Simulation summary

Zr3ScAg4 (I4mm) by SOGGA11 => enthalpy of formation -0.15 eV/atom
hexagonal intermetallic Zr2TiMnAl3 (P6mm, No. 183) by GGA-PBEsol => enthalpy of formation -0.30 eV/atom
rhombohedral LuAgSeTe (R-3m, No. 166) by GGA-PBEsol => enthalpy of formation -0.95 eV/atom
hexagonal La2Pd2GeAs (P-6m2, No. 187) by HSE (remark: doubtful: it includes the strain energy of another functional's geometry) => enthalpy of formation -1.30 eV/atom
rhombohedral intermetallic PdAu2Zn2 (R-3m, No. 166) by HSE => enthalpy of formation -0.39 eV/atom
tetragonal barium platinum arsenide (BaPt2As) (I-42d, No. 122) by HSE => enthalpy of formation -0.95 eV/atom
beta-Cu2HgI4 by rVV10 => enthalpy of formation -0.48 eV/atom
TiW2Ru (Immm) by optB88-vdW => enthalpy of formation -0.19 eV/atom